Computed values

Crystal & Space group & Method & Enthalpy of formation [eV per atom] \\
\hline
Ta7Si & P63/mmc & r2SCAN meta-GGA & -0.1 \\